{"formula": "CdBe4Te5", "sg": "I-4m2", "xc": "r2SCAN + spin-orbit coupling", "undoped electrical conductivity over relaxation time along the c axis at 900 K [×10¹⁸ per Ω m s]": 2.3e-05}
{"formula": "orthorhombic antiperovskite Sr3SiO", "case": "nitrogen replacing oxygen, under the most favorable growth conditions for the defect", "xc": "r2SCAN+rVV10 with HSE06 band edges", "defect formation energy of the 0 charge state for E_F at the valence band edge [eV]": 0.42, "defect formation energy of the -1 charge state for E_F at the valence band edge [eV]": 0.42}
{"formula": "monoclinic Ba2BiSbO6", "case": "barium on the bismuth site, under the most favorable growth conditions for the defect", "xc": "r2SCAN with HSE06 band edges", "defect formation energy of the 0 charge state for E_F at the valence band edge [eV]": 0.95, "defect formation energy of the -1 charge state for E_F at the valence band edge [eV]": 0.96}
{"formula": "chromium(III) sulfate", "sg": "R-3", "case": "at 600 kelvin", "xc": "r2SCAN+U", "median free path ℓ of the phonons that carry heat [nm]": 5.7, "median speed of heat-carrying phonons [km/s]": 2.9, "median relaxation time τ of the heat carriers [ps]": 2.0}
{"formula": "Rh2ZrIn", "sg": "Fm-3m", "xc": "r2SCAN", "Curie point T_c [K]": 65, "mean-field transition temperature T_MF [K]": 84, "θ_CW [K]": 84, "spin-wave bandwidth [meV]": 366}
{"formula": "4H-SiC", "sg": "P63mc", "case": "As on Si's site, site 2a at 0 0 0", "xc": "HSE06", "remark": "further charges may be stable", "(0/1+) defect level above the top of the valence band [eV]": 3.09, "expt.": "SiC (4H, P63mc): defect level below the conduction band 127 meV, or 0.127 eV (for As, donor, cubic site)"}
{"formula": "LaAuGa3", "sg": "I-4m2", "case": "recoil-free γ-ray resonance absorption by gold-197", "xc": "r2SCAN", "nuclear quadrupole splitting of Au [mm/s]": -1.93, "principal EFG component V_zz at the Au site [×10²¹ V/m²]": -18.2, "EFG asymmetry parameter η at the Au site": 0.00}
{"formula": "NaCa2VF8", "sg": "Cmmm", "xc": "r2SCAN + spin-orbit coupling", "magnetic anisotropy constant K [MJ/m³]": 0.0060, "E_MAE [meV per magnetic atom]": 0.0065}